{"formula": "Li3NbO4", "sg": "I-43m", "case": "W on Nb's site", "xc": "HSE06", "(+1/0) defect level above the top of the valence band [eV]": 4.33, "(+1/0) defect level below the bottom of the conduction band [eV]": 1.32, "(0/−1) defect level above the top of the valence band [eV]": 4.86, "(0/−1) defect level below the bottom of the conduction band [eV]": 0.78}
{"formula": "anhydrite (CaSO4)", "sg": "Cmcm", "case": "Na on Ca's site", "xc": "HSE06", "remark": "further charges may be stable", "(0/−1) defect level above the top of the valence band [eV]": 0.62, "(0/−1) defect level below the bottom of the conduction band [eV]": 7.47}
{"formula": "CaSnO3", "sg": "Pnma", "case": "Cl atom occupying an O lattice site (Cl(O)), Wyckoff position 4c at (0.46, 0.25, 0.6)", "xc": "HSE06", "remark": "further charges may be stable", "(+1/0) defect level above the top of the valence band [eV]": 4.16, "(+1/0) defect level below the bottom of the conduction band [eV]": 0.02}
{"formula": "1T-PtS2", "case": "S monovacancy (V(S))", "xc": "r2SCAN+rVV10 with HSE06 band edges", "(0/−1) defect level above the top of the valence band [eV]": 0.82, "(0/−1) defect level below the bottom of the conduction band [eV]": 0.40}
{"formula": "Hg2P2Se6", "sg": "C2/c", "case": "Br atom occupying a Se lattice site (Br(Se)), Wyckoff site 8f, x = 0.21, y = 0.11, z = 0.16", "xc": "HSE06", "(+1/−1) defect level above the top of the valence band [eV]": 1.31, "(+1/−1) defect level below the bottom of the conduction band [eV]": 0.59}
{"formula": "Pt2SnS6", "sg": "C2/m", "case": "antisite S on the Sn sublattice (S(Sn))", "xc": "DD-RSH-CAM", "remark": "further charges may be stable", "(+1/0) defect level above the top of the valence band [eV]": 0.41, "(+1/0) defect level below the bottom of the conduction band [eV]": 1.58}
{"formula": "double perovskite Ba2MgWO6", "case": "Pr atom occupying a Ba lattice site (Pr(Ba))", "xc": "r2SCAN with HSE06 band edges", "remark": "further charges may be stable; 4f levels left out", "(+1/0) defect level above the top of the valence band [eV]": 3.60, "(+1/0) defect level below the bottom of the conduction band [eV]": 0.72}
{"formula": "8H-SiC", "case": "P atom occupying a Si lattice site (P(Si)), Wyckoff site 2b, x = 1/3, y = 2/3, z = 0.38", "xc": "r2SCAN with HSE06 band edges", "remark": "further charges may be stable", "(+1/0) defect level above the top of the valence band [eV]": 2.60, "(+1/0) defect level below the bottom of the conduction band [eV]": 0.05, "lab value": "SiC (4H, P63mc): defect level below the conduction band 120 meV (for P, donor, cubic Si site); SiC (6H, P63mc): defect level below the conduction band 110 meV (for P, donor, quasicubic (k1, k2) sites unresolved, P-implanted and annealed layer, electrical measurements)"}
{"formula": "GaAl3N4", "sg": "P-43m", "case": "Mg on Al's site", "xc": "r2SCAN with HSE06 band edges", "remark": "further charges may be stable", "(0/−1) defect level above the top of the valence band [eV]": 1.12, "(0/−1) defect level below the bottom of the conduction band [eV]": 3.51}
{"formula": "Ga4SbAs3", "sg": "P-43m", "case": "C on Sb's site", "xc": "r2SCAN+rVV10 with HSE06 band edges", "(0/−1) defect level above the top of the valence band [eV]": 0.03, "(0/−1) defect level below the bottom of the conduction band [eV]": 0.80}
{"formula": "Ca4P6O19", "sg": "P-1", "case": "S atom occupying an O lattice site (S(O)), Wyckoff site 2i, x = 0.18, y = 0.97, z = 0.44", "xc": "DD-RSH-CAM", "(+2/+1) defect level above the top of the valence band [eV]": 2.76, "(+2/+1) defect level below the bottom of the conduction band [eV]": 7.37, "(+1/0) defect level above the top of the valence band [eV]": 3.04, "(+1/0) defect level below the bottom of the conduction band [eV]": 7.09, "(0/−2) defect level above the top of the valence band [eV]": 6.75, "(0/−2) defect level below the bottom of the conduction band [eV]": 3.38}
{"formula": "scheelite-type CaMoO4", "case": "antisite Ca on the Mo sublattice (Ca(Mo))", "xc": "DD-RSH-CAM", "(−1/−2) defect level above the top of the valence band [eV]": 4.00, "(−1/−2) defect level below the bottom of the conduction band [eV]": 2.81, "(−2/−3) defect level above the top of the valence band [eV]": 4.31, "(−2/−3) defect level below the bottom of the conduction band [eV]": 2.50, "(−3/−4) defect level above the top of the valence band [eV]": 4.38, "(−3/−4) defect level below the bottom of the conduction band [eV]": 2.42}